First-principles data

Compound, Case, Functional, Result
gaseous SiF3(StBu)⁺, "doublet, cation of: (tert-butanethiolato)trifluorosilane", ωB97X-D3(BJ), Si–F distance (center to ligand) 1.558 angstrom; Si–S separation 2.204 angstrom; θ_F-Si-F 113 degrees; smallest fluorine–silicon–sulfur angle 104 degrees; largest angle subtended at Si by F and S 107 degrees
intermediate in the aqueous cleavage of the Si-F bond of Si(SiH3)3-F (a cluster model of silicon after a halogen's etch) by NH3, "3 further explicit waters, etchant at 1 mol/L, associative path; at this point: adduct", B3LYP-D4/C-PCM, Si(central)–F(leaving) bond length 1.858 angstrom; length of the new Si-N bond 2.099 angstrom; entering group–reaction centre–leaving group bond angle 180 degrees
the transition state of the gas-phase reaction HF + cyclo[OSiH2OSiH2OSiH2] → HOSiH2OSiH2OSiH2F, singlet path; second reactant: a molecular model of a siloxane ring of three Si; surface modeled: silica, ωB97X-D3(BJ), d(Si–F) of the forming bond 1.93 angstrom; Mayer bond order of the incipient Si···F bond 0.58
product complex for the gas-phase ligand-exchange reaction InF3 + SiH2Cl2 → InClF2 + SiH2ClF, singlet, ωB97X-D3(BJ), distance between the Si and F atoms that become bonded in the reaction 1.62 angstrom; Mayer bond order of the Si–F bond formed in the reaction 1.06
second intermediate in the aqueous cleavage of the Si-F bond of Si(OH)2F-F by water, "3 further explicit waters, in pure water, associative path; at this point: adduct", B3LYP-D4/C-PCM, Si(central)–F(leaving) bond length 1.725 angstrom
first transition state in the aqueous cleavage of the Si-F bond of Si(SiH3)3-F (a cluster model of silicon after a halogen's etch) by H3PO4, "3 further explicit waters, etchant at 1 mol/L, associative path; at this point: Si-O forms and H transfer", B3LYP-D4/C-PCM, Si(central)–F(leaving) bond length 1.707 angstrom; magnitude of the imaginary wavenumber 443 cm^-1; incipient Si–O bond length 2.488 angstrom; forming bond–leaving group bond angle 175 degrees
gaseous SiFBrI2, name: bromofluorodiiodosilane, ωB97X-D3(BJ), Si–F separation 1.587 angstrom; Si–Br separation 2.182 angstrom; Si–I distance (center to ligand) 2.387 angstrom; angle Br-Si-F 108 degrees; smallest bromine–silicon–iodine angle 110 degrees; largest angle subtended at Si by Br and I 111 degrees
the second transition state in the aqueous cleavage of the Si-F bond of Si(OH)2F-F by water (helped by HF), "3 further explicit waters, etchant at 1 mol/L, associative path; at this point: Si-F breaks and 4 H transfers", B3LYP-D4/C-PCM, Si(central)–F(leaving) bond length 2.173 angstrom; magnitude of the imaginary wavenumber 209 cm^-1
gaseous SiF4(OH2), -, PBE0-D3(BJ), d_Si-F (central atom-ligand bond) 1.565 angstrom; d_Si-O (central atom-ligand bond) 2.833 angstrom; central Si atomic charge from intrinsic atomic orbitals 2.14 e; net Bader charge on the Si center 3.35 e
"reactant-side complex (gas-phase ligand exchange, RhF6 + SiH2Cl2 → RhHF5 + SiHCl2F)", quartet, ωB97X-D3(BJ), distance between the Si and F atoms that become bonded in the reaction 2.68 angstrom; Mayer bond order of the Si–F bond formed in the reaction 0.06
gaseous SiFCl2I, name: dichlorofluoroiodosilane, ωB97X-D3(BJ), Si–F separation 1.583 angstrom; Si–Cl distance (center to ligand) 2.017 angstrom; Si–I separation 2.381 angstrom; θ_Cl-Si-Cl 110 degrees; angle Cl-Si-F 108 degrees; angle Cl-Si-I 111 degrees
the reactant complex of the gas-phase ligand exchange TaF5 + SiH(CH3)3 → TaHF4 + SiF(CH3)3, singlet, ωB97X-D3(BJ), distance between the Si and F atoms that become bonded in the reaction 3.12 angstrom; Mayer bond order of the Si–F bond formed in the reaction 0.00
fourth transition state in the aqueous cleavage of the Si-F bond of Si(OSiH3)3-F (a cluster model of fluorinated SiO2) by water, "3 further explicit waters, in pure water, associative path; at this point: Si-F breaks and 2 H transfers", B3LYP-D4/C-PCM, Si(central)–F(leaving) bond length 1.906 angstrom; magnitude of the imaginary wavenumber 202 cm^-1
second transition state in the aqueous cleavage of the Si-F bond of Si(OSiH3)3-F (a cluster model of fluorinated SiO2) by water (helped by F⁻), "3 further explicit waters, etchant at 1 mol/L, associative path; at this point: 2 H transfers", B3LYP-D4/C-PCM, Si(central)–F(leaving) bond length 1.772 angstrom; magnitude of the imaginary wavenumber 610 cm^-1
the second transition state in the aqueous cleavage of the Si-F bond of SiH2(SiH3)-F (a cluster model of silicon after a halogen's etch) by water, "3 further explicit waters, in pure water, associative path; at this point: 2 H transfers", B3LYP-D4/C-PCM, Si(central)–F(leaving) bond length 1.862 angstrom; magnitude of the imaginary wavenumber 428 cm^-1
"reactant-side complex (gas-phase ligand exchange, IrF6 + Si2H6 → IrHF5 + SiH3SiH2F)", quartet, ωB97X-D3(BJ), distance between the Si and F atoms that become bonded in the reaction 1.97 angstrom; Mayer bond order of the Si–F bond formed in the reaction 0.46
abstraction saddle point of the gas-phase reaction SiF4 + SiH3 → SiF3 + SiH3F, doublet path, ωB97X-D3(BJ), interatomic distance R(Si-F) of the cleaving bond 1.83 angstrom; bond order (Mayer) of the Si–F bond undergoing cleavage 0.62; d(Si–F) of the forming bond 1.93 angstrom; Mayer bond order of the incipient Si···F bond 0.48
the product complex of the gas-phase reaction MoF6 + Si(NH2)4 → Mo(NH2)F5 + SiF(NH2)3, singlet; second reactant: a molecular model of an amino group; surface modeled: silicon nitride, ωB97X-D3(BJ), distance between the Si and F atoms that become bonded in the reaction 1.61 angstrom; Mayer bond order of the Si–F bond formed in the reaction 1.09
gaseous SiF3(OCH2CF3)⁺, "doublet, cation of: trifluoro(2,2,2-trifluoroethoxy)silane", ωB97X-D3(BJ), Si–F distance (center to ligand) 1.552 angstrom; Si–O separation 1.706 angstrom; smallest F–Si–F bond angle 113 degrees; maximum F–Si–F valence angle 114 degrees; smallest fluorine–silicon–oxygen angle 105 degrees; largest angle subtended at Si by F and O 106 degrees
the transition state of the gas-phase reaction MoOF4 + Si(NH2)(OSiH3)3 → MoO(NH2)F3 + SiF(OSiH3)3, singlet path; second reactant: a molecular model of an amino group on oxide; surface modeled: silicon oxynitride, ωB97X-D3(BJ), d(Si–F) of the forming bond 1.82 angstrom; Mayer bond order of the incipient Si···F bond 0.59
second transition state in the aqueous cleavage of the Si-F bond of Si(OSiH3)2(OH)-F (a cluster model of fluorinated SiO2) by acid hydrolysis with H3O⁺, "3 further explicit waters, etchant at 1 mol/L, associative path; at this point: Si-F breaks and H transfer", B3LYP-D4/C-PCM, Si(central)–F(leaving) bond length 2.147 angstrom; magnitude of the imaginary wavenumber 240 cm^-1
gaseous SiF2(NMe2)⁻, "singlet, anion of: (dimethylamido)difluorosilicon", ωB97X-D3(BJ), Si–F distance (center to ligand) 1.695 angstrom; Si–N separation 1.794 angstrom; θ_F-Si-F 94 degrees; smallest fluorine–silicon–nitrogen angle 97 degrees; largest angle subtended at Si by F and N 100 degrees
gas-phase reaction MoOF4 + SiH(OSiH3)3 → MoH(O)F3 + SiF(OSiH3)3, second reactant: a molecular model of a hydride; surface modeled: silica, ωB97X-D3(BJ), "length of the newly formed Si–F bond in the second product 1.58 angstrom; Mayer bond order of the second product's new silicon–fluorine bond 1.22; Si Hirshfeld charge (reaction site, product 2) 0.63 e"
intermediate in the aqueous cleavage of the Si-F bond of Si(OH)F2-F by OH⁻, "3 further explicit waters, etchant at 1 mol/L, associative path; at this point: adduct", B3LYP-D4/C-PCM, Si(central)–F(leaving) bond length 1.647 angstrom